the reaction cyclo[C(CH2)CCHCHCH]* → cyclo[C(CH)CCHCHCH]* + H* on Si-terminated PtSi(011) (axes b < a < c) precovered with 15.8 Si per nm², 1.58 nm² cell by RPBE//rev-vdW-DF2 (remark: the surface itself rearranges; the layer rearranges into a lower form than its reference; an adsorbed state may be short-lived; the layer rearranges into a higher form than its reference, and a lower one may exist; the search may have missed a lower arrangement of the layer) -> E$_{a}$ of the reverse step, with the products adsorbed apart as the reference 1.12 eV